DFT results

[r2SCAN] a-InGaZnO4 obtained at a quenching rate of 270 K ps⁻¹, Ga atom (bonded to 4 O and 1 H; to 5 O without the defect; 1.82 Å from the defect) at an O vacancy holding one H (charge +1; as H on metal; the missing O was bonded to 1 In, 1 Ga and 1 Zn; nearest metals Ga at 1.8 Å, Zn at 1.9 Å, In at 2.2 Å, Zn at 3.2 Å and Ga at 3.2 Å) (remark: not checked against measurements; a learned potential made the glass; without the cell's charged background, about 0.2 eV higher per unit of positive charge; with the core hole its sign may differ): initial-state Ga 1s binding-energy shift (relative to its element's mean in the defect-free film) = 0.41 eV, initial-state Ga 1s binding-energy shift (relative to the same atom without the defect) = 0.60 eV